Simulation summary

Crystal	Case	Method	Remark	Result
amorphous Si3N4 with 4.3 NH2 and 4.3 NH per nm²	tricarbonyl(trimethylenemethane)ruthenium adsorbed on a full inhibitor layer of 1,2-ethanedithiol (bound by ethanedithiol + NH2* → C2H5S2* + NH3; 3.4 per nm²), less one molecule per cell,, 1.16 nm² cell, gas at 10 Pa	transition-state theory on rev-vdW-DF2//r2SCAN+rVV10	not checked against measurements; one patch of a glass that a learned potential made; the reference layer relaxed to a lower form; the slab has a lower form; with estimated vibrations	log10 of the equilibrium site occupancy (fraction of sites) by the intact molecule at 250 °C, neglecting reactions -7.8
bare amorphous Al2O3	reaction Ru(dmbd)(CO)3 → Ru(dmbd)(CO)2* + CO (Ru(dmbd)(CO)3 = tricarbonyl(2,3-dimethylbutadiene)ruthenium), 1.11 nm² cell	optB88-vdW//r2SCAN+rVV10	not checked against measurements; one patch of a glass that a learned potential made	reaction energy to the adsorbed products, relative to the separated reactants -0.33 eV; reaction energy from the separated reactants to the separated products 0.07 eV; energy cost of desorbing the volatile by-product 0.41 eV